PBEsol predicts that Zn2Hg3Te5 [I-4m2] has a bulk modulus B of 45 GPa.
r2SCAN predicts that Lu3LaO6 [Cm] has a bulk modulus B of 143 GPa.
r2SCAN predicts that LuY3Si4 [Cm] has a bulk modulus B of 95 GPa.
SevenNet-0 (machine-learned potential) predicts that Nb6MoRu [I4/mmm] has a bulk modulus B of 214 GPa.
PET-OMat-S (machine-learned potential) predicts that Mn3MoCr2Fe6 [Immm] has a bulk modulus B of 160 GPa.
PET-OMat-S (machine-learned potential) predicts that Ag3Y2LaMg3 [Amm2] has a bulk modulus B of 50 GPa.
PET-OMat-S (machine-learned potential) gives Ca3SrGe2S8 [C2] a bulk modulus B of 42 GPa.
HSE06 gives Cd2Mg4YLa [P4/mmm] a bulk modulus B of 44 GPa.
PET-OMat-S (machine-learned potential) gives Ga3Co2Ti3 [P-62m] a bulk modulus B of 130 GPa.
rigid-ion Morse (force field) gives ZrSr5BaO8 [Immm] a bulk modulus B of 68 GPa.
PBEsol gives Sc3CoAl3Sn2 [P-62m] a bulk modulus B of 92 GPa.
PET-OMat-S (machine-learned potential) predicts that TiPtAu [P4/nmm] has a bulk modulus B of 168 GPa.
PET-OMAD-S (machine-learned potential) gives SrY4Pt4 [C2/m] a bulk modulus B of 63 GPa.
MACE-MPA-0 (machine-learned potential) gives Mn2CrC [Cmcm] a bulk modulus B of 211 GPa.
PET-OMat-S (machine-learned potential) gives AuPd2Mn [P4/mmm] a bulk modulus B of 138 GPa.
PBEsol predicts that Co2B [I4/mmm] has a bulk modulus B of 263 GPa.